Calculated properties

r²SCAN+rVV10 predicts that the Ag2Ga2STe3 (20-1) surface in C2 has a surface energy per unit area of 0.47 J m⁻².
r²SCAN gives the CaNi2Si2 (102) surface in I4/mmm (no spin) a surface energy per unit area of 1.42 J m⁻².